First-principles data

## cyclic CH$_{2}$CH$_{2}$CH$_{2}$CH$_{2}$CHCH adsorbed on the Mo(111) surface
optB88-vdW//rev-vdW-DF2 results
remark: the same calculation in rev-vdW-DF2 missed its lab check on binding energies
ΔG$_{ads}$ (harmonic approximation, 200 °C, 10 Pa): -0.23 eV
ΔG$_{ads}$ (harmonic approximation, 300 °C, 10 Pa): 0.05 eV
ΔG$_{ads}$ (harmonic approximation, 400 °C, 10 Pa): 0.33 eV

## SiI$_{3}$OH on Si-terminated h-MoSi$_{2}$(10$\bar{1}$1)
r2SCAN+rVV10//rev-vdW-DF2 results
remark: the same calculation in rev-vdW-DF2 missed its lab check on binding energies
ΔG$_{ads}$ (harmonic approximation, 200 °C, 10 Pa): 0.59 eV
ΔG$_{ads}$ (harmonic approximation, 300 °C, 10 Pa): 0.88 eV
ΔG$_{ads}$ (harmonic approximation, 400 °C, 10 Pa): 1.16 eV

## CH$_{3}$CH(CH$_{3}$)CH(CH$_{3}$)CH$_{3}$_ads on ruthenium (0001)
r2SCAN+rVV10//rev-vdW-DF2 results
remark: the same calculation in rev-vdW-DF2 missed its lab check on binding energies
ΔG$_{ads}$ (harmonic approximation, 200 °C, 10 Pa): 0.24 eV
ΔG$_{ads}$ (harmonic approximation, 300 °C, 10 Pa): 0.48 eV
ΔG$_{ads}$ (harmonic approximation, 400 °C, 10 Pa): 0.72 eV